First-principles data

Calculations on gaseous ZrCpF (name: (cyclopentadienyl)fluorozirconium) with ωB97M-V//ωB97X-D3(BJ) yield a Zr 5s character of the vertically ionized orbital of 52 %, a Zr 4d character of the vertically ionized orbital of 43 % and a root-mean-square radius of the orbital emptied on vertical ionisation of 1.9 Å.